r²SCAN+rVV10 gives rhombohedral K4AgBr5 (space group R-3m, no. 166) a ΔE_f of -1.7 eV/atom.
r²SCAN+rVV10 gives NiSb2 (space group Pnnm) a ΔE_f of -0.2 eV/atom. Experimentally, NiSb2 (Pnnm) has a formation enthalpy of -74.1 kJ/mol (ε).
r²SCAN predicts that tetragonal FeGa2 (space group I4/mmm, no. 139) has a ΔE_f of 0.1 eV/atom.
r²SCAN+rVV10 predicts that hexagonal PbThF6 (space group P-6m2, no. 187) has a ΔE_f of -3.7 eV/atom.
r²SCAN gives hexagonal Sr4Zn3F14 (space group P-62m, no. 189) a ΔE_f of -3.5 eV/atom.
r²SCAN gives orthorhombic Sr2Pd2Tl (space group Immm, no. 71) a ΔE_f of -0.6 eV/atom.
r²SCAN gives orthorhombic Ca3Ni5In (space group Imma, no. 74) a ΔE_f of -0.2 eV/atom.
r²SCAN+rVV10 predicts that orthorhombic Na2GeS3 (space group Cmc21, no. 36) has a ΔE_f of -1.0 eV/atom.
r²SCAN+rVV10 gives tetragonal KIr2B2 (space group I4/mmm, no. 139) a ΔE_f of -0.3 eV/atom.
r²SCAN predicts that MgTaB4 (space group P6/mmm) has a ΔE_f of -0.5 eV/atom.
r²SCAN predicts that Rb4GeO4 (space group C2/c) has a ΔE_f of -1.8 eV/atom.
r²SCAN+rVV10 gives LaGe (space group Cmcm) (no spin) a ΔE_f of -0.9 eV/atom.
r²SCAN+rVV10 predicts that Th2N2IBr (space group P4mm) has a ΔE_f of -2.2 eV/atom.
r²SCAN predicts that hexagonal SmF3 (space group P-3c1, no. 165) has a ΔE_f of -4.5 eV/atom. Experiment gives SmF3 (phase not stated) a formation enthalpy of -1695 kJ/mol, or -4.391 eV/atom (298 K).
r²SCAN+rVV10 gives Heusler Ru2TiSn (space group Fm-3m) a ΔE_f of -0.7 eV/atom.
r²SCAN gives monoclinic K2ZrF6 (space group C2/c, no. 15) a ΔE_f of -3.7 eV/atom.